First-principles data

compound	symmetry	system	theory	result
ordered NaIn0.5Al0.5Se2	I-4, tetragonal	-	rSCAN	effective mass of electrons 0.26 m_0
Zn3PbS4	P-43m, cubic	-	DFT-PBEsol	mean atomic volume 22.6 A^3/atom
AgIrTi4	P4/mmm, tetragonal	under 2 GPa	DFT-HSE06	lowest ω_opt(Γ) (< 0 if imaginary) 89.22 1/cm
InLuS2	R3m, rhombohedral	-	r²SCAN+rVV10+SOC	mean atomic volume 24.1 A^3/atom